Calculated properties

r2SCAN predicts that Mg3HgS4 [P-43m] has a max. polar LO freq. of 406 cm-1.
r2SCAN predicts that scheelite zirconium orthogermanate has a max. polar LO freq. of 832 cm-1.
r2SCAN predicts that Ba₃CaSb₂O₉ [P3̄m1] has a max. polar LO freq. of 762 cm-1.
r²SCAN and r²SCAN+rVV10 gives InSiSe3 [C2/m] a max. polar LO freq. of 463 cm-1.
r2SCAN predicts that KNb3O8 [Cmcm] has a max. polar LO freq. of 1000 cm-1.
r²SCAN+U and HSE06 gives Pmnb dilithium manganese silicate a max. polar LO freq. of 1009 cm-1.
r²SCAN and HSE06 gives La₃Re₂O₁₀ [C2/m] a max. polar LO freq. of 777 cm-1.
r2SCAN predicts that enstatite (magnesium metasilicate) has a max. polar LO freq. of 1152 cm-1.
r2SCAN gives Na₂TiOS₂ [P2₁/c] a max. polar LO freq. of 811 cm-1.
r²SCAN+U and HSE06 gives AgFeV2O7 [P-1] a max. polar LO freq. of 1046 cm-1.
r2SCAN gives Bi₄MgO₉ [P2/c] a max. polar LO freq. of 657 cm-1.
r2SCAN predicts that Pb3GeO5 [P21] has a max. polar LO freq. of 765 cm-1.